DFT results

| crystal | system | functional | remark | σ_peak of the O K-edge absorption (single peak) [Mb] |
|---|---|---|---|---|
| amorphous InGaZnO₄ with a low mass density of 5.24 g cm⁻³ | O atom (neighbours Ga at 1.83 Å (which has 4 O), Ga at 1.83 Å (4 O), Zn at 2.03 Å (4 O)), defect-free, melt-quenched sample 4, broadened by 1 eV, energy scale aligned to the experimental peak of ZnO | r2SCAN with a full core hole | not checked against measurements; a learned potential made the glass | 1.23 |